formula; symmetry; system; functional; result
Si₁₂ON₁₅; Pm, #6; -; PBEsol; "unit-cell edge length a 7.639 Å; unit cell dimension b 5.850 Å; length of lattice vector c 7.640 Å"
ordered Sn₀.₂₅Si₀.₇₅; P-4m2, #115; substitutional Bi on the Sn site, 1 of 8 replaced; r²SCAN; "unit-cell edge length a 4.028 Å; length of lattice vector c 5.789 Å; average bond length at the dopant site (4 nearest neighbors) 2.674 Å; relative change in mean atomic volume 0.420 %"
Ag₆InSn; P4/mmm, #123; substitutional Ge on the In site, 1 of 4 replaced; PBEsol; "unit-cell edge length a 4.165 Å; length of lattice vector c 8.221 Å; average bond length at the dopant site (12 nearest neighbors) 2.903 Å; relative change in mean atomic volume -0.543 %"
ordered Sb₂Se₂.₅S₀.₅; Pmn2₁, #31; -; PBE+D3(BJ); "unit-cell edge length a 3.964 Å; unit cell dimension b 11.68 Å; length of lattice vector c 11.25 Å; D_calc 5.827 g cm⁻³; average nearest-neighbor distance 2.656 Å; mean interlayer d-spacing 5.840 Å"
YScInN₃; P3m1, #156; substitutional Hf on the Y site, 1 of 4 replaced; PBEsol; "unit-cell edge length a 3.293 Å; length of lattice vector c 7.934 Å; average bond length at the dopant site (6 nearest neighbors) 2.250 Å; relative change in mean atomic volume -1.911 %"
Ir₂AlSi₂; P-3m1, #164; substitutional Cu on the Ir site, doped with 16.7% copper; PBEsol; "unit-cell edge length a 4.201 Å; length of lattice vector c 4.829 Å; average bond length at the dopant site (8 nearest neighbors) 2.608 Å; relative change in mean atomic volume 0.803 %"
CoNiSi4; C2/m; -; PBEsol; "unit-cell edge length a 12.54 Å; unit cell dimension b 3.778 Å; length of lattice vector c 6.550 Å; D_calc 5.002 g cm⁻³; average nearest-neighbor distance 2.298 Å; β (conventional cell) 100.1 deg"
MnSiSb₂; P3m1, #156; -; LDA; "unit-cell edge length a 3.952 Å; length of lattice vector c 7.493 Å; D_calc 5.350 g cm⁻³; average nearest-neighbor distance 2.558 Å; minimum atomic pair distance r_min 2.543 Å"
PZT 50/50 (Pb₂ZrTiO₆); I4mm, #107; substitutional F on the O site (site 2 of 3), 1 of 18 replaced; PBEsol; "unit-cell edge length a 5.701 Å; length of lattice vector c 8.281 Å; average bond length at the dopant site (2 nearest neighbors) 2.224 Å; relative change in mean atomic volume 0.930 %"
Mg2ZnCl6; C2/m; -; PBE+D3(BJ); "unit-cell edge length a 15.59 Å; unit cell dimension b 3.594 Å; length of lattice vector c 7.151 Å; D_calc 2.777 g cm⁻³; average nearest-neighbor distance 2.483 Å; β (conventional cell) 102.9 deg"
ZrSe2; P-3m1; In substituting for Zr, under +1% of biaxial strain in the (0001) plane, 25% In; PBE+D3(BJ); "unit-cell edge length a 3.776 Å; length of lattice vector c 5.945 Å; average bond length at the dopant site (6 nearest neighbors) 2.761 Å; relative change in mean atomic volume -1.126 %"
ordered Hf₀.₅Zr₀.₅O₂; P2₁/c, #14; -; LDA; "unit-cell edge length a 5.769 Å; unit cell dimension b 4.798 Å; length of lattice vector c 5.768 Å"